Computed values

Q: What does HSE06 hybrid DFT give for the CdNa6Ge2 (010) surface (C2/m) (slab thickness = 10.4 Å)?
A: The DOS within ~0.2 eV of E_F is 0.196 states/eV per atom.